{"formula": "orthorhombic O4SrW", "sg": "No. 63", "xc": "GGA-PBE", "mean atomic volume [Å^3/atom]": 17}
{"formula": "hexagonal C3GaTa2Ti2", "sg": "No. 194", "xc": "r²SCAN", "E_f [eV atom⁻¹]": -0.8}